| Compound | System | Method | Remark | Result |
|---|---|---|---|---|
| gaseous Rh(NMe2)2 | name: bis(dimethylamido)rhodium | CCSD(T)//ωB97X-D3(BJ) | not checked against measurements; this method's vertical and adiabatic electronic energies are in an impossible order, so at least one is poor | EA_v 1.14 eV |
| gaseous Fe(CO)3(PF3) | name: tricarbonyl(trifluorophosphine)iron | B2GP-PLYP-D3(BJ)//ωB97X-D3(BJ) | not checked against measurements; the double hybrid and the other functionals disagree; a ground state's spin is unsure; spin-contaminated | EA_v 0.70 eV |
| gaseous Cr(CO)4(CNMe) | name: tetracarbonyl(methyl isocyanide)chromium | B2GP-PLYP-D3(BJ)//ωB97X-D3(BJ) | not checked against measurements; the double hybrid and the other functionals disagree; spin-contaminated | EA_v 0.24 eV |
| gaseous TiCl4(AsH3) | name: (arsine)tetrachlorotitanium | CCSD(T)//ωB97X-D3(BJ) | not checked against measurements; a large triples correction | EA_v 2.25 eV; AEA to a weakly bound anionic complex of fragments 2.84 eV; anion VDE (anion is a weakly bound complex of fragments) 3.24 eV |
| gaseous Co(NH2)(iPr-amd) | name: amido(N,N'-diisopropylacetamidinato)cobalt | PBE0-D3(BJ)//ωB97X-D3(BJ) | not checked against measurements | EA_v 0.08 eV; adiabatic electron affinity 0.36 eV; first VDE of the corresponding monoanion 0.86 eV |